Computed values

At the N12 level, Ag substituting for Cu in CuBC4N4 [P-43m] (1 in 4) shows a substitution energy of 0.9 eV.
According to r²SCAN, neutral interstitial barium in trigonal InBaTeO6 [No. 149] (supercell of 27 atoms) has a DOS within ~0.4 eV of EF of 0.595 states/eV per atom.
According to PBEsol, monoclinic Al3InP4(010) [No. 8] (thickness t = 7.9 Å) has a calculated band gap of 1.8 eV.
According to r²SCAN, a neutral nickel monovacancy (site 3 of 4) in orthorhombic Ni9PtMn2 [No. 65] (supercell of 24 atoms) has a DOS within ~0.4 eV of EF of 0.816 states/eV per atom, a spin polarization around the Fermi energy of -54.77 %, a total spin moment ms of the cell of 28.16 μ_B and a largest on-site spin moment of 3.771 μ_B.
At the HSE06+D3(BJ) level, monoclinic TaHfSSe3 [No. 6] shows a calculated band gap of 0.0 eV.
According to HSE06, a (010) slab of CdMgS2 (approximately 13 Å thick, with Zn on the outermost Mg sites) has a calculated band gap of 1.2 eV.
According to B1WC, monoclinic La2Mg2N2SO [No. 6] has a calculated band gap of 1.6 eV.
According to HISS, tetragonal Mn3B2(101) [No. 127] (thickness t = 5.1 Å) (remark: doubtful: it includes the strain energy of another functional's geometry) has a surface energy of 2.1 J m⁻².
At the TASK level, tetragonal AlIr2Ta2Sb [No. 122] shows a calculated band gap of 1.1 eV.
According to r²SCAN, phosphorus incorporated on the oxygen sublattice (site 1 of 3) in monoclinic V2TiBaO8 [No. 12] (on 1 of 32 sublattice sites) (remark: doubtful: a label or description may not fit the structure that was computed) has an average of the 2 shortest interatomic distances from the doping site of 2.022 Å.
At the r²SCAN+SOC level, tetragonal WNb [No. 129] shows a DOS within ~0.4 eV of EF of 0.675 states/eV per atom.
According to r²SCAN, a neutral Y-on-La antisite (site 1 of 3) in La5Y3Sb8 [R-3m] (32-atom cell, from the pure elements) has a ΔEf of 0.2 eV.
According to mBEEF, cobalt incorporated on the tungsten sublattice in monoclinic barium tungsten oxide [No. 15] (on 1 of 4 sublattice sites) has a total spin moment ms of the cell of 3 μ_B and a largest on-site spin moment of 1.517 μ_B.
At the BLYP level, tetragonal AlCr5 [No. 123] (remark: doubtful) shows a calculated band gap of 0.0 eV.
According to HSE06, a neutral copper monovacancy (next to 10 Cu and 2 Si) in cubic Cu7Si [No. 225] (Si-rich case, periodic cell with 32 atoms) (remark: doubtful: it includes the strain energy of another functional's geometry) has a ΔEf of 0.8 eV.
At the r²SCAN level, RuFeP4 [P2/m] shows a mean atomic volume of 14 Å^3/atom.
At the r²SCAN level, neutral tin on the rhodium site (site 1 of 3) in tetragonal Sn3AgRh4Sr2 [No. 115] (supercell of 30 atoms) shows a mean outward displacement of first-shell atoms from the defect site of 0.210 Å and a greatest distance moved by any host atom of 0.226 Å.
At the PBEsol level, the (100) surface of LaIrGe2Si [I4mm] (8.8 Å film) shows a work function of 4.2 eV.
At the rVV10 level, monoclinic Sn3V2Se10 [No. 12] shows a heat of formation of -0.4 eV/atom.
At the r²SCAN level, monoclinic In5As2Sb3(110) [No. 12] (thickness t = 7.8 Å) (remark: doubtful: it includes the strain energy of another functional's geometry) shows a surface energy of 0.3 J m⁻².
According to mTASK, monoclinic SnBa2SiS6 [No. 5] has an orientationally averaged effective hole mass (harmonic average) of 1.567 mₑ and a median optical transition energy of 8.530 eV.
At the PBEsol level, boron incorporated on the nitrogen sublattice (site 2 of 2) in AlTi4N3 MAX phase (4.17% B substitution) (remark: doubtful: the moment doesn't fit the electron count, so bands are partly filled on this k-mesh) shows a calculated E_gap (HOMO-LUMO) of 0.000 eV.
According to HSE06, oxygen incorporated on the nitrogen sublattice (next to 5 Ti and 1 Zr) in tetragonal Nb2Ti2ZrN5 [No. 107] (on 1 of 25 sublattice sites) (remark: doubtful: it includes the strain energy of another functional's geometry) has a substitution energy of -1.5 eV.
At the r²SCAN+SOC level, indium incorporated on the aluminum sublattice in orthorhombic AlTi3B4 [No. 47] (on 1 of 4 sublattice sites) shows a substitution energy of 1.0 eV.